DFT results

portlandite (Ca(OH)₂) by HSE06+D3 → formation energy -2.01 eV/atom [measured: formation enthalpy -986 kJ/mol (298 K)]
orthorhombic K₂NiPt₂Te₄ (space group Fmmm, #69) by r2SCAN+rVV10 → formation energy -0.58 eV/atom
triclinic AlSi₇O₅N₇ (space group P1, #1) by r2SCAN → formation energy -1.97 eV/atom
monoclinic Ca₂AlVO₆ (space group C2/m, #12) by r2SCAN → formation energy -3.12 eV/atom
AlSiTe3 (space group R-3) by r2SCAN → formation energy -0.34 eV/atom
monoclinic Ag₂HgGeF₈ (space group P2, #3) by r2SCAN+D4 → formation energy -1.90 eV/atom
monoclinic LiUSiO₅ (space group Cc, #9) by HSE06 → formation energy -3.12 eV/atom
RbCrSnS4 (space group Pm) by r2SCAN+rVV10 → formation energy -1.01 eV/atom
triclinic NaAs₃O₄Cl₂ (space group P1, #1) by r2SCAN+rVV10 → formation energy -1.38 eV/atom
monoclinic RhSiP₃ (space group P2₁, #4) by r2SCAN → formation energy -0.43 eV/atom
monoclinic Cs₂AuSn₂ (space group C2/c, #15) by r2SCAN → formation energy -0.37 eV/atom
LaBN (space group Cmcm) by r2SCAN → formation energy -1.19 eV/atom
Li4Ru (space group I4/m) by r2SCAN → formation energy 0.34 eV/atom
tetragonal Cs₄SnSiP₄ (space group P-42m, #111) by r2SCAN+rVV10 → formation energy -0.51 eV/atom
monoclinic Lu₂Cr₂C₃ (space group C2/m, #12) by r2SCAN → formation energy -0.37 eV/atom
tetragonal LuNi₂B₂C (space group I4/mmm, #139) by r2SCAN → formation energy -0.55 eV/atom
Li3IrSi (space group R3m) by r2SCAN → formation energy -0.48 eV/atom
monoclinic Ta₂O₃BrCl₃ (space group C2/m, #12) by r2SCAN+D4 → formation energy -2.27 eV/atom
cubic NbBe₂ (space group Fd-3m, #227) by r2SCAN → formation energy -0.21 eV/atom [measured: formation enthalpy -61.09 kJ/mol (298.15 K)]
hexagonal SrCuAs (space group P6₃/mmc, #194) by r2SCAN+rVV10 → formation energy -0.95 eV/atom
Tl3BS3 (space group P21/m) by r2SCAN → formation energy -0.52 eV/atom
LaInTe2 (space group R-3m) by r2SCAN → formation energy -1.25 eV/atom
triclinic Li₄MoO₅ (space group P-1, #2) by HSE06 → formation energy -2.13 eV/atom
hexagonal KMo₃S₃ (space group P6₃/m, #176) by r2SCAN+rVV10 → formation energy -0.94 eV/atom
trigonal Ca₂ScN₂ (space group P-3m1, #164) by PBEsol → formation energy -1.25 eV/atom
Hf₂SnN MAX phase by r2SCAN+rVV10 → formation energy -1.16 eV/atom
monoclinic As₂P₂S₄ (space group C2/c, #15) by r2SCAN → formation energy -0.17 eV/atom
rhombohedral RhTe₆Cl₃ (space group R-3c, #167) by r2SCAN+rVV10 → formation energy -0.49 eV/atom
monoclinic Na₄Sn₃F₁₀ (space group C2/c, #15) by r2SCAN → formation energy -2.70 eV/atom
orthorhombic CaNiIn₂ (space group Cmcm, #63) by r2SCAN → formation energy -0.44 eV/atom
orthorhombic CsHgBi (space group Cmcm, #63) by r2SCAN+rVV10 → formation energy -0.32 eV/atom
monoclinic GaAlV₂O₈ (space group Cm, #8) by PBE → formation energy -2.33 eV/atom